[r2SCAN] melt-quenched amorphous InGaZnO4 (quench rate 3 K/ps), O atom (bonded to 1 In, 1 Ga and 2 Zn; to 1 In, 1 Ga and 1 Zn without the defect; 3.96 Å from the defect) at interstitial H (charge -1; as H on metal; nearest metals Zn at 1.7 Å, Zn at 1.9 Å, In at 2.2 Å, Ga at 2.7 Å and Ga at 3.1 Å) (remark: not checked against measurements; a learned potential made the glass; usually not the lowest form at this charge; includes a lasting rearrangement of the glass; without the cell's charged background, about 0.2 eV higher per unit of positive charge; with the core hole its sign may differ): initial-state contribution to the O 1s binding energy shift from the average over O atoms in the defect-free film = -0.01 eV, O 1s BE shift (initial state only, same atom, defective minus pristine) = 0.28 eV